We ran r²SCAN+rVV10//rev-vdW-DF2 on Al(CH3)3 adsorbed on Al/Ni-terminated NiAl(110) precovered with 3.7 (Cp) per nm² (1.64 nm² cell) (remark: a rough estimate, and no saddle) and found that its energy barrier for the molecule to penetrate the adlayer, relative to the gas phase is 0.11 eV.
When SiH4 on the Si-terminated TiSi2(111) slab (Strukturbericht C54, initial Cl adatom density 10.3 per nm²) (in-plane cell area 1.36 nm²) is calculated with RPBE//rev-vdW-DF2 (remark: the layer has a lower arrangement that the search missed; may include a further rebuilding of the surface; a rough estimate, and no saddle; the path's top lies elsewhere), the energy barrier for the molecule to penetrate the adlayer, relative to the gas phase is 1.44 eV.